{"compound": "BiAgGeTe3", "space_group": "Imm2", "method": "r2SCAN+rVV10", "average Bader volume of Ag [Å³]": 21.3, "average Bader volume of Bi [Å³]": 26.1, "average Bader volume of Ge [Å³]": 20.6, "average Bader volume of Te [Å³]": 33.8}
{"compound": "Pt2Rh8Cr", "space_group": "C2/m", "method": "r2SCAN meta-GGA", "total DOS at the Fermi energy calculated with SOC [per eV per atom]": 1.09, "cohesion energy calculated with SO coupling [eV atom⁻¹]": 5.15}
{"compound": "NiCoLaAs2", "space_group": "P4/nmm", "method": "r2SCAN meta-GGA", "Co quadrupolar coupling constant CQ (absolute value) [MHz]": 45.7, "max. NQR freq. (Co) [MHz]": 9.79, "electric field gradient Vzz at Ni [×10²¹ V/m²]": -1.19, "EFG asymmetry parameter η at the Ni site": 0.00, "Ni quadrupolar coupling constant CQ (absolute value) [MHz]": 4.66, "max. NQR freq. (Ni) [MHz]": 2.33}
{"compound": "TaSe4", "space_group": "P4/mcc", "method": "r2SCAN meta-GGA", "Re εr at 633 nm wavelength": 12, "imaginary part of the dielectric function at 633 nm": 11}
{"compound": "Cm3SiS6Cl", "space_group": "P2_1", "method": "r2SCAN meta-GGA", "Cm spin moment magnitude (with SOC) [μB]": 6.51}
{"compound": "PbSrRb2Sb2", "space_group": "Ibam", "method": "r2SCAN+rVV10", "average Bader volume of Rb [Å³]": 34.7, "average Bader volume of Sr [Å³]": 23.1, "average Bader volume of Pb [Å³]": 34.8, "average Bader volume of Sb [Å³]": 62.5}
{"compound": "AlAu2AgSr", "space_group": "I-4m2", "method": "r2SCAN meta-GGA", "average Sr Bader charge [e]": 1.46, "average Ag Bader charge [e]": -0.18, "average Au Bader charge [e]": -1.30, "average Al Bader charge [e]": 1.32}
{"compound": "Zn3AgPt12", "space_group": "P4/mmm", "method": "r2SCAN meta-GGA", "total DOS at the Fermi energy calculated with SOC [per eV per atom]": 0.85}